Computed values

We ran RPBE//rev-vdW-DF2 on the bond-breaking step CHC* → C2* + H* on fluorine-precovered ruthenium (0001), 11.8 F nm⁻² (1.02 nm² of surface per periodic cell) (remark: the layer rearranges into a higher form than its reference, and a lower one may exist) and found that its reverse activation barrier from the separately adsorbed products is 0.69 eV.
We ran HSE06 hybrid DFT on the B–H complex (B_Si–H_i) in HfSiO4 (I41/amd) (charge -1, spin 1/2, about C1 symmetry, nucleus: O with 1 B at 1.44 Å and 2 Hf at 2.12 to 2.26 Å, 1.44 Å from the atom with the most spin) (remark: this charge is never the stable one) and found that its net p spin on the atom (in its PAW sphere) is 0.022 electrons.
We ran r2SCAN meta-GGA on B substituting for Si at the Σ5 (310)[001] symmetric tilt grain boundary in diamond-cubic Si (substituting for Si 1.9 Å from the boundary plane, charge -1, one solute atom per 0.94 nm²) (remark: not checked against measurements; no finite-size charge correction) and found that its segregation energy from a substitutional site in bulk Si (negative if bound) is 0.02 eV.
When the band of the O-H stretch of OH bonded to three La (2 modes per cell) at the reacting site before the step O-H* + SiMe3(NMe2) → O-SiMe3* + HNMe2 on hydroxylated (0001) surface of hexagonal La2O3 with 10.0 OH groups per square nanometer (cell covering 1.2 square nanometres) is calculated with r2SCAN+rVV10 (remark: not checked against measurements; one of several forms of this termination), the infrared intensity (per cell, field normal to the surface) is 12 km/mol.
When Co diffusion by exchange with a vacancy in Ag (Fm-3m) (substitutional on the Ag site, paired with V_Ag) is calculated with r2SCAN meta-GGA, the Bader charge of Co (at the transition state) is 0.34 e, the magnetic moment of Co (at the transition state) is 2.06 μB, the relaxation volume (at the transition state) is -6.7 Å³ and the shortest Co-Ag distance (at the transition state) is 2.60 Å.
We ran rev-vdW-DF2 on a 6-layer stack of MoS2 in AbA BcB AbA CaC AbA BcB stacking (sites lettered from the bottom, anions in capitals) (remark: not checked against measurements) and found that its spacing between the facing atomic planes of layers 1 and 2 (from the bottom) is 3.016 Å, its spacing between the facing atomic planes of layers 2 and 3 (from the bottom) is 3.014 Å, its spacing between the facing atomic planes of layers 3 and 4 (from the bottom) is 3.015 Å, its spacing between the facing atomic planes of layers 4 and 5 (from the bottom) is 3.015 Å and its spacing between the facing atomic planes of layers 5 and 6 (from the bottom) is 3.016 Å.
We ran HSE06-D3(BJ)//r2SCAN+rVV10 on the etch step (*NH)(*O)Si(OH)2 + H2O(g) + H2O(g) → (*O)Si(OH)3 + *NH2 + H2O(g) (H2O breaking the Si-N back bond, with a second H2O as the proton's relay; once the site has reacted with 1 H2O) on amorphous Si2N2O surface with 1.7 NH2/nm², 3.4 OH/nm² and 3.4 NH/nm² (surface Si with pre-reaction bonds to O of 1.62, 1.63 and 1.66 Å and to N of 1.71 Å, of which the 1.71 Å one breaks, lateral cell area 1.18 nm²) (remark: its edge-sharing tetrahedra may be unusually reactive; one patch of a glass that a learned potential made; one site of one small amorphous model; the surface is metastable, as it has a lower form) and found that its calculated gap of the thin slab with its surface states (after the step, with any gaseous product gone) is 5.08 eV, its highest occupied level of the slab (after the step, with any gaseous product gone, relative to vacuum) is -6.13 eV and its lowest unoccupied level of the slab (after the step, with any gaseous product gone, relative to vacuum) is -1.05 eV.
When Al on Si's site next to Sc on Si's site in 4H-SiC (P63mc) (4H polytype, charge -1, spin 1/2, on the hexagonal site of Si and the quasi-cubic site of Si, about Cs symmetry, nucleus: C with 2 Si at 1.83 Å, 1 Al at 1.99 Å and 1 Sc at 2.14 Å, with the most spin) is calculated with DD-PBE0 on HSE06 geometries, the isotropic ¹³C hyperfine coupling a is 48.3 MHz, the axial ¹³C hyperfine coupling b (A∥ = a + 2b) is 53.0 MHz and the net spin on the atom (in its Voronoi cell) is 0.561 electrons.
When zinc-doped AlP (F-43m) with a dopant concentration of 7.6×10²⁰ atoms/cm³ (3.12% of the aluminum replaced) (neutral dopants on a regular lattice, r2SCAN cell of the dopant-free crystal, SOC off) is calculated with r2SCAN meta-GGA (remark: not checked against measurements), the shift of the valence band edge on doping (aligned at the host's cores) is 0.124 eV, the spectral weight kept by the valence band edge is 90 %, the share of the valence band edge on Zn is 4.0 %, the shift of the conduction band edge on doping (aligned at the host's cores) is 0.070 eV, the spectral weight kept by the conduction band edge is 99 % and the share of the conduction band edge on Zn is 1.2 %.
We ran DFT (PBEsol) on the band of the C-C stretch of CH2 bonded to two C (mixed with the bend of CH bonded to two C and Ir; 2 modes per cell) at the reacting site after the step O-H* + Ir(MeCp)(chd) → O-Ir(chd)* + MeCpH (chd = 1,3-cyclohexadiene) on α-cristobalite SiO2(101) with 4.9 single silanols per nm² (1.6 nm² cell) (remark: such values missed their lab check in r2SCAN+rVV10; the product may have lower forms) and found that its harmonic wavenumber (intensity-weighted mean) is 862 cm-1.
When N on P's site next to Si on Ga's site in zinc-blende GaP (F-43m) (charge -1, Cs symmetry, local vibrational mode: the 3rd highest of 8, in a phonon gap) is calculated with r2SCAN meta-GGA, the share of the mode's kinetic energy (on the defect's Si) is 0.15, the share of the mode's kinetic energy (on a nearby P, the highest in share of 3 such) is 0.10, the share of the mode's kinetic energy (on a nearby P, the 2nd highest in share of 3 such) is 0.07, the share of the mode's kinetic energy (on a nearby P, the 3rd highest in share of 3 such) is 0.06, the share of the mode's kinetic energy (on the defect's N) is 0.06 and the share of the mode's kinetic energy (on a Ga 2.48 Å from the defect's Si) is 0.04.
We ran LAK with a full core hole on r2SCAN geometries on an O atom (neighbours Ga at 1.85 Å (which has 5 O), Ga at 1.91 Å (6 O), In at 2.07 Å (6 O)) in amorphous In-Ga-O with In:Ga = 1:2 (quenched structure 1, no defects, broadening of 1 eV, energy axis shifted so the ZnO peak matches experiment) (remark: not checked against measurements; a learned potential made the glass) and found that its peak cross-section of the O K-edge absorption (1st of 5 peaks) is 0.81 Mb, its peak cross-section of the O K-edge absorption (2nd of 5 peaks) is 0.77 Mb, its peak cross-section of the O K-edge absorption (3rd of 5 peaks) is 0.85 Mb, its peak cross-section of the O K-edge absorption (4th of 5 peaks) is 0.83 Mb and its peak cross-section of the O K-edge absorption (5th of 5 peaks) is 0.40 Mb.
When an In atom (bonded to 6 O; 3.58 Å from the defect) at interstitial H (charge -1; as a hydroxyl; nearest metals In at 2.6 Å, In at 2.6 Å, Zn at 2.8 Å, In at 2.9 Å and Zn at 3.1 Å) in amorphous InGaZnO_x (In/Ga/Zn molar ratio 2/1/2) is calculated with r2SCAN meta-GGA (remark: such values missed their lab check, which had only other elements; a learned potential made the glass; it may ionize in a larger cell; metals trap two of the electrons, and in HSE06 such forms are almost never as stable as charge +1), the quadrupole coupling C_Q of ¹¹⁵In is 131 MHz and the field-gradient asymmetry η is 0.12.
When the reaction Sn-O + H2 → Sn-H + H-O of one molecule with one Sn-O bond in SnO2 with an amorphous structure (for cleavage of one 1.93 Å bond chosen for its low transition- and final-state energies, with attack on Sn bound to 5 O and the leaving O bridging 2 Sn at 128°) is calculated with r2SCAN+rVV10 (remark: this method missed its lab check on reaction energies; a learned potential made the glass; the search is unsure in glasses with a metal; reducing the cations instead may be far more favourable; the attacked bond doesn't fully break), the reaction energy (from the free gas and the empty glass, negative if favourable) is -0.75 eV.
We ran TASK on a V_O defect in the vicinity of the interface between HfO2 and the Ga-terminated (001) surface of GaAs (1.1 Å into the amorphous HfO2 from interface 2, the lower cation-terminated (001) face of GaAs against HfO2, at a site bonded to 1 Ga + 2 Hf) (remark: one site in one model; a metastable level in HSE06; the same calculation in HSE06 missed its lab check) and found that its transition level above valence band of GaAs (+1/0) is 0.17 eV.
When the W–H complex (W_Hf–H_i) in ordered Hf0.5Zr0.5O2 (Pc) (polar orthorhombic phase, alternating Hf and Zr (001) layers, charge state -2, C1 symmetry) is calculated with r2SCAN meta-GGA, the bond length H-W (at the defect) is 1.709 Å and the net spin moment is 1 μB.
We ran ωB97M-V//r2SCAN+rVV10 on Ru(EtCp)2 adsorbed on hydroxylated monoclinic HfO2(001), with 7.6 bridging OH per nm² (coverage 0.95 per nm², intact) (remark: not checked against measurements) and found that its adsorption energy (negative if bound) is -1.20 eV.
We ran PBEsol on HSE06 geometries on Li substituting for Mg (Li_Mg) in MgO (Fm-3m) (charge +1, spin 1, about Cs symmetry, nucleus: O with 6 Mg at 2.06 to 2.13 Å, 2.95 Å from the atom with the most spin, mean of 2 alike) (remark: HSE06, which gave the structure, may spread the hole too far) and found that its isotropic ¹⁷O hyperfine coupling a is -0.31 MHz, its axial ¹⁷O hyperfine coupling b (A∥ = a + 2b) is -2.55 MHz, its quadrupole coupling eQVzz/h of ¹⁷O is -0.47 MHz and its net spin on the atom (in its Voronoi cell) is 0.035 electrons.
When fcc Ir Σ9 (114)[1-10] symmetrical tilt grain boundary with Zn impurity (1.25 nm² per solute atom) is calculated with r2SCAN meta-GGA (remark: this method missed its lab check), the segregation energy from a substitutional site in bulk Ir (negative if bound) (most stable site) is -0.48 eV.
When the gas-phase oxidative addition of CH3OH to Rh(Me-amd)(CO)2 to give RhH(Me-amd)(CH3O)(CO)2 (Me-amd: N,N'-dimethylacetamidinate) is calculated with ωB97X-D3(BJ), the activation entropy at 298 K and 1 bar (from separated reactants, singlet path) is -168.9 J/(mol K) and the zero-point contribution to the activation enthalpy (from separated reactants, singlet path) is -7.2 kJ/mol.
We ran PBEsol ΔSCF on r2SCAN+rVV10 geometries on an N atom (bonded to H, C and Si, and to Zr of the surface; donating an H bond to O) of intact adsorbed SiH2(NHtBu)2 on bare monoclinic ZrO2(-111) (coverage 0.75 per nm²) (remark: not checked against measurements) and found that its core-level N 1s binding-energy shift (relative to N bonded to H, C and Si in gaseous SiH2(NHtBu)2) is -0.40 eV.
When a Ga dangling bond (backed by two As and one O) near the interface of Al2O3 on cation-terminated In0.5Ga0.5As(001) (0.5 Å into the In0.5Ga0.5As from interface 1, the upper cation-terminated (001) face of In0.5Ga0.5As against Al2O3, total charge 0, reaction: among the atoms of Ga-H + HCl, a step that breaks Cl-H and forms In-Cl, Al-O and H-H) is calculated with r2SCAN meta-GGA (remark: one path at one site in one model; the H2 is bound to the site; the start is hardly a minimum; the products have a lower arrangement; not checked against measurements), the reaction energy (final less initial state) is -0.04 eV.
When a N3≡Si• dangling bond near the Si3N4/Al0.25Ga0.75N polar-face interfaces (1.0 Å into the amorphous Si3N4 from interface 2, the N face, (000-1), of Al0.25Ga0.75N against Si3N4, total charge 0, reaction: Si-H + H′2 → Si-H′ + HH′) is calculated with RPBE (remark: one path at one site in one model; not checked against measurements), the energy of the initial state relative to the neutral passivated site alone and H2 in the gas is 1.22 eV, the energy of the transition state relative to the neutral passivated site alone and H2 in the gas is 2.84 eV and the energy of the final state relative to the neutral passivated site alone and H2 in the gas is 0.51 eV.
We ran r2SCAN meta-GGA on N on Ge's site next to N on Ge's site in diamond-cubic Ge (Fd-3m) (at the measured lattice, charge 0, D3d symmetry, local vibrational mode: the 3rd highest of 3) (remark: the cell may be too small) and found that its share of the mode's kinetic energy (on a Ge 1.95 Å from the defect's N, the 5th highest in share of 6 such) is 0.06, its share of the mode's kinetic energy (on a Ge 1.95 Å from the defect's N, the 6th highest in share of 6 such) is 0.06 and its angle of the motion from a ⟨111⟩ direction (for one of the defect's two N) is 0 degrees.